{"compound": "H2ZnO2", "system": "isolated sheet, +0.5% biaxial strain in its plane", "method": "r2SCAN", "lowest zone-centre optic mode frequency (negative when imaginary) [1/cm]": 226.9}
{"compound": "perovskite MgKF3", "system": "+2% biaxial strain in the (001) plane", "method": "PBEsol", "strain energy E_s [meV/atom]": 4.242, "direction-averaged in-plane stress σ_ip (positive for tension) [GPa]": 2.805}
{"compound": "rock-salt CaSe", "space_group": "Fm-3m, no. 225", "system": "+1.5% uniaxial strain along [110]", "method": "PBEsol", "remark": "doubtful", "CBM effective mass [mₑ]": 0.38}
{"compound": "rhombohedral Ni4Pt2Fe", "space_group": "R-3m, no. 166", "system": "-0.8% biaxial strain in the (0001) plane", "method": "PET-OMat-S (machine-learned potential)", "strain energy E_s [meV/atom]": 2.579, "direction-averaged in-plane stress σ_ip (positive for tension) [GPa]": -4.186}